First-principles data

a shorted capacitor of wurtzite Al0.67Sc0.33N (0001) between SrO-ended SrNbO3(001) electrodes (8 cation planes thick, ordered alloy with zigzag chains of the rarer cation, cubic perovskite SrNbO3 strained to fit the film, abrupt single-domain model, at the interface that the polarization points away from) was studied in r²SCAN+rVV10 (remark: not checked against measurements; an electrode reconstructed), where its areal density of N(film)–Sr(electrode) contacts equals 14.5 per nm², its d_min(N_film–Sr_electrode) equals 2.55 Å, its average N(film)–Sr(electrode) contact distance equals 2.80 Å, its areal density of Sc(film)–O(electrode) contacts equals 1.2 per nm², its d_min(Sc_film–O_electrode) equals 2.81 Å and its average Sc(film)–O(electrode) contact distance equals 2.81 Å.
Within r²SCAN+rVV10, a shorted capacitor of (0001)-oriented wurtzite-type Al0.67Sc0.33N with (001)-oriented, SrO-terminated SrIrO3 electrodes (8 cation planes thick, ordered alloy with zigzag chains of the rarer cation, cubic perovskite SrIrO3 strained to fit the film, single domain, polarity named as it started, at the interface that the polarization points toward) (remark: not checked against measurements; the electrode is strained by up to 5.1%; the film didn't stay uniform, so its phase and any polarization are only the starting ones; an electrode reconstructed; an interface reacted) is found to have an areal density of N(film)–Sr(electrode) contacts of 1.2 per nm², a d_min(N_film–Sr_electrode) of 3.03 Å, an average N(film)–Sr(electrode) contact distance of 3.03 Å, an areal density of Al(film)–Sr(electrode) contacts of 12.1 per nm², a d_min(Al_film–Sr_electrode) of 3.17 Å and an average Al(film)–Sr(electrode) contact distance of 3.41 Å.
Within r²SCAN+rVV10, a shorted capacitor of wurtzite AlN (0001) between SrO-ended SrRuO3(001) electrodes (8 cation planes thick, cubic perovskite SrRuO3 strained to fit the film, abrupt single-domain model, at the interface that the polarization points away from) (remark: not checked against measurements; an electrode reconstructed) is found to have an areal density of N(film)–Sr(electrode) contacts of 16.0 per nm², a d_min(N_film–Sr_electrode) of 2.66 Å, an average N(film)–Sr(electrode) contact distance of 2.81 Å, an areal density of Al(film)–Sr(electrode) contacts of 17.3 per nm², a d_min(Al_film–Sr_electrode) of 2.96 Å and an average Al(film)–Sr(electrode) contact distance of 3.31 Å.